Simulation summary

Within DFT-PBE, pyrite-type PdAs2 (remark: doubtful: it includes the strain energy of another functional's geometry) is found to have a ΔH_f of -0.27 eV/atom.
Within r2SCAN+D3(BJ)-ATM, a neutral aluminum-site vacancy in w-AlN (Al-rich limit, 36-atom supercell) is found to have a defect formation energy of 9.76 eV.
Within MACE-MPA-0 (machine-learned potential), TaAg2SbO6 [#148] is found to have a ΔH_f of -1.60 eV/atom.
Neutral aluminum on the indium site in AlInO3 [#12] (30-atom cell, chemical potentials of the pure elements) was studied in PET-OMat-S (machine-learned potential), where its defect formation energy equals -3.02 eV.
NbTa2C3 [#12] was studied in DFT-r2SCAN, where its mass per unit volume equals 12.14 g cm⁻³, its average nearest-neighbor distance ⟨d_NN⟩ equals 2.223 Å, its unit-cell parameter a equals 13.79 Å, its b lattice parameter equals 3.162 Å, its lattice constant c equals 6.327 Å and its conventional unit cell angle β equals 103.3 degrees.
Ca2Mg4AsBi3 [#156] was studied in DFT-PBEsol, where its isotropic shear modulus μ (Hill approximation) equals 25.94 GPa, its Young's modulus (Voigt–Reuss–Hill average) equals 64.31 GPa, its c11 equals 76.75 GPa and its c12 equals 29.34 GPa.
Within DFT-PBEsol, the (110) surface of PtNiGeSi [P4mm] (4.7 Å film) is found to have a surface energy σ of 0.92 J m-2.
Within DFT-PBEsol, ordered In0.5Ga0.5P [#156] is found to have a calculated direct band gap of 0.607 eV. Experiment gives In0.5Ga0.5P (alloy, F-43m) a band gap of 1.9 eV (298 K, direct, disordered, lattice-matched to GaAs, spectroscopic ellipsometry).